{"compound": "Sc,Mo-codoped polar orthorhombic Hf₀.₅Zr₀.₅O₂ (Pca2₁) with 12.5% Sc and 6.25% Mo on the cation sites", "system": "mechanically free, single Hf₁₃Zr₁₃Sc₄Mo₂O₆₄ SQS, monodomain, long axis as 1, polarization as 3, sign of P taken from the fluorite reference", "method": "DFT (r2SCAN)", "remark": "not checked against measurements", "piezoelectric constant d33 [pm/V]": -2.6, "piezoelectric constant d31 [pm/V]": -8.7, "piezoelectric constant d32 [pm/V]": -2.4, "piezoelectric constant d15 [pm/V]": -7.6, "piezoelectric constant d24 [pm/V]": 7.0, "piezoelectric constant d33,f of a clamped film (along c) [pm/V]": -5.01}
{"compound": "Na and B co-doped wurtzite ZnO (25% and 25% of cation sites, respectively)", "system": "single-domain, fully relaxed Zn₂₄Na₁₂B₁₂O₄₈ supercell, one special quasi-random structure", "method": "DFT (LDA)", "remark": "the same calculation in r2SCAN+rVV10 missed its lab check; uncertain, as one strain is very soft", "piezoelectric constant d33 [pm/V]": 15.3, "piezoelectric constant d31 [pm/V]": -6.2, "piezoelectric constant d15 [pm/V]": -14.2}
{"compound": "wurtzite polymorph of GaN with P substituting for 8.33 of every 100 anions", "system": "no applied stress or strain, Ga₄₈P₄N₄₄ cell, mono-domain", "method": "DFT-PBEsol", "remark": "the same calculation in r2SCAN+rVV10 missed its lab check", "piezoelectric constant d33 [pm/V]": 2.6, "piezoelectric constant d31 [pm/V]": -1.3, "piezoelectric constant d15 [pm/V]": -2.9, "piezoelectric constant d33,f of a clamped film (along c) [pm/V]": 1.95}
{"compound": "wurtzite-structure ZnS with 4.17% of its cation sites occupied by Cd", "system": "single-domain, fully relaxed Zn₄₆Cd₂S₄₈ supercell, one special quasi-random structure", "method": "DFT (LDA)", "remark": "not checked against measurements", "piezoelectric constant d33 [pm/V]": 2.2, "piezoelectric constant d31 [pm/V]": -1.4, "piezoelectric constant d15 [pm/V]": -3.9, "piezoelectric constant d33,f of a clamped film (along c) [pm/V]": 1.29}
{"compound": "wurtzite-structure Zn₀.₆₇Mg₀.₃₃O with 4.17% of its cation sites occupied by Be", "system": "single-domain, fully relaxed Zn₃₀Mg₁₆Be₂O₄₈ supercell, one special quasi-random structure", "method": "hybrid DFT (HSE06)", "remark": "the same calculation in r2SCAN+rVV10 missed its lab check", "piezoelectric constant d33 [pm/V]": 11.9, "piezoelectric constant d31 [pm/V]": -5.4, "piezoelectric constant d15 [pm/V]": -8.5, "piezoelectric constant d33,f of a clamped film (along c) [pm/V]": 6.47}
{"compound": "polar orthorhombic (Pca21) Hf0.5Zr0.5O2 with Ho on 12.5% of the cation sites and compensating vacancies on 3.12% of the O sites", "system": "stress-free, one quasi-random Hf14Zr14Ho4O62 cell, single domain, axis 1 the long one and 3 along the polarization as counted from fluorite", "method": "r2SCAN+rVV10", "remark": "not checked against measurements; functionals disagree widely", "piezoelectric constant d33 [pm/V]": -1.3, "piezoelectric constant d33,f of a clamped film (along c) [pm/V]": -1.77}
{"compound": "polar orthorhombic (Pca21) HfO2 with Sc on 6.25% of the cation sites and H on 3.12% of the anion sites", "system": "stress-free, one quasi-random Hf30Sc2O62H2 cell, single domain, axis 1 the long one and 3 along the polarization as counted from fluorite", "method": "DFT (LDA)", "remark": "not checked against measurements", "piezoelectric constant d33 [pm/V]": -2.3, "piezoelectric constant d31 [pm/V]": -1.3, "piezoelectric constant d32 [pm/V]": -1.9, "piezoelectric constant d15 [pm/V]": -1.6, "piezoelectric constant d24 [pm/V]": 6.8, "piezoelectric constant d33,f of a clamped film (along c) [pm/V]": -3.37}
{"compound": "Al,V-codoped polar orthorhombic HfO₂ (Pca2₁) with 9.38% Al and 9.38% V on the cation sites", "system": "mechanically free, single Hf₂₆Al₃V₃O₆₄ SQS, monodomain, long axis as 1, polarization as 3, sign of P taken from the fluorite reference", "method": "DFT-PBEsol", "remark": "not checked against measurements; functionals disagree widely", "piezoelectric constant d33 [pm/V]": 4.6, "piezoelectric constant d33,f of a clamped film (along c) [pm/V]": 0.65}
{"compound": "polar orthorhombic (Pca21) ZrO2 with Zn on 6.25% of the cation sites and W on 6.25% of the cation sites", "system": "stress-free, one quasi-random Zr28Zn2W2O64 cell, single domain, axis 1 the long one and 3 along the polarization as counted from fluorite", "method": "r2SCAN+rVV10", "remark": "not checked against measurements", "piezoelectric constant d33 [pm/V]": -2.6, "piezoelectric constant d31 [pm/V]": -5.7, "piezoelectric constant d32 [pm/V]": -3.1, "piezoelectric constant d15 [pm/V]": -4.1, "piezoelectric constant d24 [pm/V]": 9.5, "piezoelectric constant d33,f of a clamped film (along c) [pm/V]": -5.07}
{"compound": "wurtzite-structure ZnO with 8.33% cation-site occupancy by scandium and 4.17% charge-compensating metal-site vacancies", "system": "single-domain, fully relaxed Zn₄₂Sc₄O₄₈ supercell, one special quasi-random structure", "method": "DFT (LDA)", "remark": "the same calculation in r2SCAN+rVV10 missed its lab check; functionals disagree widely", "piezoelectric constant d33 [pm/V]": 22.6, "piezoelectric constant d33,f of a clamped film (along c) [pm/V]": 11.21}
{"compound": "Ca,W-codoped polar orthorhombic ZrO₂ (Pca2₁) with 3.12% Ca and 3.12% W on the cation sites", "system": "mechanically free, single Zr₃₀CaWO₆₄ SQS, monodomain, long axis as 1, polarization as 3, sign of P taken from the fluorite reference", "method": "DFT-PBEsol", "remark": "not checked against measurements", "piezoelectric constant d33 [pm/V]": -2.5, "piezoelectric constant d31 [pm/V]": -3.8, "piezoelectric constant d32 [pm/V]": -2.8, "piezoelectric constant d15 [pm/V]": -3.6, "piezoelectric constant d24 [pm/V]": 9.9, "piezoelectric constant d33,f of a clamped film (along c) [pm/V]": -4.62}
{"compound": "wurtzite GaN with Cr on 8.33% of the cation sites", "system": "stress-free, one quasi-random Ga44Cr4N48 cell, single domain", "method": "DFT (r2SCAN)", "remark": "the same calculation in r2SCAN+rVV10 missed its lab check; the gap is narrow, which makes responses unsure", "piezoelectric constant d33 [pm/V]": 2.8, "piezoelectric constant d31 [pm/V]": -1.4, "piezoelectric constant d15 [pm/V]": -2.6, "piezoelectric constant d33,f of a clamped film (along c) [pm/V]": 2.08}
{"compound": "Y,Mo-codoped polar orthorhombic HfO₂ (Pca2₁) with 6.25% Y and 3.12% Mo on the cation sites", "system": "mechanically free, single Hf₂₉Y₂MoO₆₄ SQS, monodomain, long axis as 1, polarization as 3, sign of P taken from the fluorite reference", "method": "hybrid DFT (HSE06)", "remark": "not checked against measurements", "piezoelectric constant d33 [pm/V]": -1.8, "piezoelectric constant d31 [pm/V]": -7.0, "piezoelectric constant d32 [pm/V]": -1.9, "piezoelectric constant d15 [pm/V]": -4.8, "piezoelectric constant d24 [pm/V]": 5.8, "piezoelectric constant d33,f of a clamped film (along c) [pm/V]": -3.96}
{"compound": "Sr and Hf co-doped wurtzite GaN (8.33% and 8.33% of cation sites, respectively)", "system": "single-domain, fully relaxed Ga₄₀Sr₄Hf₄N₄₈ supercell, one special quasi-random structure", "method": "DFT (LDA)", "remark": "the same calculation in r2SCAN+rVV10 missed its lab check", "piezoelectric constant d33 [pm/V]": 5.0, "piezoelectric constant d31 [pm/V]": -2.4, "piezoelectric constant d15 [pm/V]": -4.5, "piezoelectric constant d33,f of a clamped film (along c) [pm/V]": 3.25}
{"compound": "polar orthorhombic (Pca21) Hf0.5Zr0.5O2 with C on 1.56% of the anion sites and compensating vacancies on 1.56% of the O sites", "system": "stress-free, one quasi-random Hf16Zr16CO62 cell, single domain, axis 1 the long one and 3 along the polarization as counted from fluorite", "method": "r2SCAN+rVV10", "remark": "not checked against measurements", "piezoelectric constant d33 [pm/V]": -1.4, "piezoelectric constant d31 [pm/V]": -2.3, "piezoelectric constant d32 [pm/V]": -2.0, "piezoelectric constant d15 [pm/V]": -1.9, "piezoelectric constant d24 [pm/V]": 9.4, "piezoelectric constant d33,f of a clamped film (along c) [pm/V]": -2.72}
{"compound": "wurtzite-structure ZnS with 25% of its cation sites occupied by Ca", "system": "single-domain, fully relaxed Zn₃₆Ca₁₂S₄₈ supercell, one special quasi-random structure", "method": "DFT (LDA)", "remark": "not checked against measurements; uncertain, as one strain is very soft", "piezoelectric constant d33 [pm/V]": 14.4, "piezoelectric constant d31 [pm/V]": -7.4, "piezoelectric constant d15 [pm/V]": -11.6}